Calculated properties

crystal; system; theory; remark; result
amorphous-phase As2Se3; one CO2 molecule, single-cell bottleneck, center-to-nearest-atom distance 2.23 Å in the pristine glass, closest approach 2.92 Å between C and As, evaluated at the transition state; r2SCAN+rVV10; "a learned potential made the glass; a lower path may be missing"; "7th highest harmonic vibrational wavenumber of the guest in the rigid glass 120 1/cm; 8th highest harmonic vibrational wavenumber of the guest in the rigid glass 110 1/cm"
bare (110)-oriented tungsten surface; "surface W atom (bonded to 10 W, and to O of the adsorbate; 0.1 Å above the adsorbate-free surface's top heavy atom; one of 2 alike) beside intact adsorbed butanal, θ = 0.88 nm⁻²"; PBEsol ΔSCF on r2SCAN+rVV10 geometries; its lab check passed, but had no case like this; "W 4f7/2 core-level binding energy relative to EF (calibrated against one experimental peak) 31.40 eV; EB(W 4f7/2) − EB(substrate W 4f7/2) 0.01 eV"
initially clean Cu(111) with 27.3 H atoms added per nm²; recoil ejection of H from the surface, H knocked outward at 0° to the surface normal, no atom higher, 3 H-Cu bonds to the substrate, 0.66 nm² supercell at 0 K; r2SCAN molecular dynamics; "this method missed its lab check on differences between elements' cohesive energies; may be off, as the trajectory didn't conserve energy well"; "critical recoil energy 2.66 eV; threshold recoil energy divided by the unrelaxed removal energy 1.06"
reaction Rh(hfac)(CO)2* → Rh(CF3C(O)CC(CF3)O)(CO)2* + H* on Rh(211) precovered with 11.2 B per nm²; 1.78 nm² cell, hfac: hexafluoroacetylacetonate; optB88-vdW//rev-vdW-DF2; "the same calculation in rev-vdW-DF2 missed its lab check on clean surfaces' barriers; the surface itself rearranges; it binds differently on the clean surface"; ΔEa,app (covered − clean), with gas-phase reference states 0.47 eV